Q: What does rVV10 give for HgP2 (P-3m1)?
A: The ΔH_f is 0.0 eV per atom.

Q: What does DFT-PBEsol give for Pd2In3 (P-3m1) (-2.4% biaxial strain in the (0001) plane)?
A: The density of electronic states g(E) within roughly 0.2 eV on either side of the Fermi level is 0.271 states/eV per atom.

Task: estimate the PBEsol+SOC result for V2WSi6 (C222).
Answer: density of electronic states g(E) within roughly 0.2 eV on either side of the Fermi level 0.459 states/eV per atom

Q: What does DFT-PBEsol give for ZrNiP (P-6m2)?
A: The minimum optical phonon frequency ω_min at the Γ point (imaginary modes negative) is 143.7 1/cm, the basal-plane ρ_e-ph at 300 K is 38.23 μΩ cm, the c-axis electron-phonon resistivity at 300 K is 40.34 μΩ cm, the e-ph coupling constant is 0.660 and the electronic mean free path ℓ at 300 K is 3.553 nm.